Computed values

r²SCAN+rVV10 on r²SCAN geometries predicts that Ga interstitial in a-Al3O3N (net charge +3, Fermi energy at midgap, cell average over ground-state sites) (remark: not checked against measurements; a learned potential made the glass) has a solution energy relative to bulk Ga of 2.02 eV and an E_sol (ref. free Ga atom) of -1.01 eV.

PBEsol on r²SCAN geometries predicts that Bi substituting for Ta (Bi_Ta) in tantalum nitride (space group P-62m) (lowest-energy inequivalent site) (remark: not checked against measurements; may not be converged with the cell's size) has a defect formation energy of dissolved Bi, chemical potentials fixed by bulk Bi and bulk Ta of 5.03 eV.

optB86b-vdW on r²SCAN geometries gives Bi substituting for C (Bi_C) in molybdenum monocarbide (space group P-6m2) (chemical-potential range limited by precipitation of the pure elements or by vacancies forming spontaneously, without other compounds as competing phases) (remark: not checked against measurements) a dissolution energy of Bi from bulk Bi (Mo-rich) of 9.35 eV and a dissolution energy of Bi from bulk Bi (C-rich) of 9.80 eV.

RPBE on r²SCAN geometries gives a Cr interstitial defect (Cr_i) in nickel disilicide (space group Fm-3m) (remark: not checked against measurements) a solution energy of Cr relative to bulk Cr of -0.01 eV.

r2SCAN gives Ge substituting for Zr (Ge_Zr) in zirconium disilicide (space group Cmcm) (chemical-potential range limited by precipitation of the pure elements or by vacancies forming spontaneously, without other compounds as competing phases) (remark: not checked against measurements) a dissolution energy of Ge from bulk Ge (Zr-rich) of 4.24 eV and a dissolution energy of Ge from bulk Ge (Si-rich) of 2.66 eV.

RPBE on r²SCAN geometries predicts that Cd substituting for Al (Cd_Al) in AlSc (space group Pm-3m) (remark: not checked against measurements) has a defect formation energy of dissolved Cd, chemical potentials fixed by bulk Cd and bulk Al of 0.37 eV.

r2SCAN gives Sb substituting for Ni (Sb_Ni) in nickel monoaluminide (space group Pm-3m) (remark: not checked against measurements; may not be converged with the cell's size) a defect formation energy of dissolved Sb, chemical potentials fixed by bulk Sb and bulk Ni of 4.28 eV.

optB86b-vdW on r²SCAN geometries gives Sn substituting for Mo (Sn_Mo) in AlMo3 (space group Pm-3n) (remark: not checked against measurements) a defect formation energy of dissolved Sn, chemical potentials fixed by bulk Sn and bulk Mo of 2.25 eV.

RPBE on r²SCAN geometries predicts that Re substituting for Si (Re_Si) in dinickel silicide (space group Pnma) (chemical-potential range limited by precipitation of the pure elements or by vacancies forming spontaneously, without other compounds as competing phases) (remark: not checked against measurements) has a dissolution energy of Re from bulk Re (Ni-rich) of 1.64 eV and a dissolution energy of Re from bulk Re (Si-rich) of 3.18 eV.

optB86b-vdW on r²SCAN geometries gives Cr substituting for W (Cr_W) in ditungsten carbide (space group P-31m) (chemical-potential range limited by precipitation of the pure elements or by vacancies forming spontaneously, without other compounds as competing phases) (remark: not checked against measurements) a dissolution energy of Cr from bulk Cr (W-rich) of 0.02 eV and a dissolution energy of Cr from bulk Cr (C-rich) of -0.06 eV.

optB86b-vdW on r²SCAN geometries gives a Sb interstitial defect (Sb_i) in AlTi2N (space group P63/mmc) (remark: not checked against measurements; it pushes an atom of Al off its site) a solution energy of Sb relative to bulk Sb of 2.14 eV.

PBEsol on r²SCAN geometries predicts that a vanadium interstitial defect in tungsten carbide (space group P-6m2) (remark: not checked against measurements) has a solution energy of V relative to bulk V of 8.19 eV.

optB86b-vdW on r²SCAN geometries predicts that vanadium substituting for Al in AlIr (space group Pm-3m) (remark: not checked against measurements) has a defect formation energy of dissolved V, chemical potentials fixed by bulk V and bulk Al of 1.58 eV.

DD-PBE0 on r²SCAN geometries gives Co interstitial in a-Al3O3N (net charge +1, Fermi energy at midgap, cell average over ground-state sites) (remark: not checked against measurements; a learned potential made the glass) an E_sol (ref. free Co atom) of -2.50 eV.

PBEsol on r²SCAN geometries predicts that Ir on V's site in VN (space group P-6m2) (rich limits set by the pure elements or spontaneous vacancies, ignoring other compounds) (remark: not checked against measurements) has a dissolution energy of Ir from bulk Ir (V-rich) of 5.02 eV and a dissolution energy of Ir from bulk Ir (N-rich) of 2.26 eV.

r2SCAN predicts that a C interstitial defect (C_i) in AlTiN2 (space group I41/amd) (most stable site: C substituting for N with the N atom pushed out, C with 1 N neighbours, N atoms relaxed off their lattice sites, CH4 as C source, H2 released) (remark: not checked against measurements) has a heat of solution without zero-point correction of 6.05 eV and a heat of solution with zero-point correction of 5.54 eV.

r²SCAN+rVV10 on r²SCAN geometries gives an extra Ru atom in amorphous TeO2 (charge +2, Fermi level at mid-gap, mean over cells' lowest sites) (remark: not checked against measurements; a learned potential made the glass) a solution energy relative to bulk Ru of 1.37 eV and an E_sol (ref. free Ru atom) of -5.30 eV.

r2SCAN gives an extra Nb atom in hydrogenated amorphous silicon nitride (SiN:H) with 20% H (charge +2, Fermi level at mid-gap, mean over cells' lowest sites) (remark: not checked against measurements; the glass is a bond-switching model) a solution energy relative to bulk Nb of 2.54 eV and an E_sol (ref. free Nb atom) of -3.88 eV.

r2SCAN predicts that Si substituting for O (Si_O) in iridium oxide (space group P42/mnm) (remark: not checked against measurements) has a defect formation energy of dissolved Si, chemical potentials set by bulk Si and O2 of 3.18 eV.

r2SCAN predicts that Mn substituting for Si (Mn_Si) in iridium monosilicide (space group Pnma) (chemical-potential range limited by precipitation of the pure elements or by vacancies forming spontaneously, without other compounds as competing phases) (remark: not checked against measurements) has a dissolution energy of Mn from bulk Mn (Ir-rich) of 0.35 eV and a dissolution energy of Mn from bulk Mn (Si-rich) of 1.81 eV.

PBEsol on r²SCAN geometries gives a Mn interstitial defect (Mn_i) in Ta5N6 (space group P63/mcm) (remark: not checked against measurements; a structure wasn't relaxed in its final electronic state; the lone guest isn't fully relaxed) a solution energy of Mn relative to bulk Mn of 2.09 eV.

rev-vdW-DF2 on r²SCAN+rVV10 geometries gives one Ar atom in amorphous Na2Si2O5 (at one cell's lowest site, centred 2.26 Å from the nearest atom of the undisturbed glass, closest contact Ar to Na 2.73 Å) (remark: not checked against measurements; a learned potential made the glass; bonds of the glass change) an incorporation energy E_inc (free-gas reference, negative means bound) of 0.21 eV.

PBEsol on r²SCAN geometries gives Ca on Ta's site in TaSi2 (space group P6222) (rich limits set by the pure elements or spontaneous vacancies, ignoring other compounds) (remark: not checked against measurements) a dissolution energy of Ca from bulk Ca (Ta-rich) of 2.64 eV and a dissolution energy of Ca from bulk Ca (Si-rich) of 0.89 eV.

optB86b-vdW on r²SCAN geometries gives Sb substituting for vanadium (Sb_V) in vanadium aluminum carbide (space group P63/mmc) (remark: not checked against measurements) a defect formation energy of dissolved Sb, chemical potentials fixed by bulk Sb and bulk V of 5.18 eV.

r2SCAN predicts that Rh interstitial in a-Al3O3N (net charge +1, Fermi energy at midgap, cell average over ground-state sites) (remark: not checked against measurements; a learned potential made the glass) has a solution energy relative to bulk Rh of 2.75 eV and an E_sol (ref. free Rh atom) of -2.66 eV.

optB86b-vdW on r²SCAN geometries gives Rh substituting for C (Rh_C) in tantalum carbide (space group Fm-3m) (remark: not checked against measurements) a heat of solution of rhodium (references: bulk Rh, diamond-phase carbon) of 4.03 eV.

optB86b-vdW on r²SCAN geometries predicts that Na on Si's site in NbSi2 (space group P6222) (rich limits set by the pure elements or spontaneous vacancies, ignoring other compounds) (remark: not checked against measurements) has a dissolution energy of Na from bulk Na (Nb-rich) of 2.32 eV and a dissolution energy of Na from bulk Na (Si-rich) of 3.12 eV.

RPBE on r²SCAN geometries gives Os on Si's site in NiSi (space group Pnma) (remark: not checked against measurements) a defect formation energy of dissolved Os, chemical potentials fixed by bulk Os and bulk Si of 2.96 eV.

RPBE on r²SCAN geometries gives W substituting for Pd (W_Pd) in palladium silicide (space group P-62m) (most stable of the symmetry-inequivalent sites, chemical-potential limits from the pure elements or the onset of spontaneous vacancies, other compounds neglected) (remark: not checked against measurements) a dissolution energy of W from bulk W (Pd-rich) of 2.29 eV and a dissolution energy of W from bulk W (Si-rich) of 1.30 eV.

r²SCAN on r²SCAN+rVV10 geometries predicts that one Xe atom in hydrogenated a-Si containing 10 atomic percent hydrogen (represented by H12Si108) (most stable site in a single supercell, center 2.47 Å from the nearest unperturbed host atom, shortest guest–host distance d(Xe–H) = 2.77 Å) (remark: not checked against measurements; a learned potential made the glass) has an incorporation energy E_inc (free-gas reference, negative means bound) of 0.38 eV.

r²SCAN on r²SCAN+rVV10 geometries predicts that one NO molecule in a-SiBCN (8 at.% H, Si28B24N54C8H10 supercell) (guest in the most stable position of one cell, its centre 2.88 Å from the nearest atom of the empty glass, nearest guest–host pair N–N at 2.73 Å) (remark: not checked against measurements; the glass is a bond-switching model; bonds of the glass change; the search can miss sites where the gas takes an electron or reacts; for the intact gas, which may also react with the glass; counted from a lower form of the glass) has an incorporation energy E_inc (free-gas reference, negative means bound) of -0.21 eV.

HSE06 on r²SCAN geometries predicts that Ti interstitial in a-HfAl2O5 (charge 0 e, most stable site in each amorphous cell, cell-averaged) (remark: not checked against measurements; a learned potential made the glass; an electronic state is unsure; the glass settled further in some cells) has an E_sol (ref. free Ti atom) of -2.95 eV.